Co2Ni5Pd (Pbam); r2SCAN; magnetic moment: 1.00 μB per atom
triclinic C13H15Fe2O6PS2 (P-1); r2SCAN+rVV10; magnetic moment: 0.00 μB per atom
YBiIrO6 (P-31c); r2SCAN; magnetic moment: 0.00 μB per atom
monoclinic Co2OF3 (C2/m); r2SCAN+U; magnetic moment: 0.08 μB per atom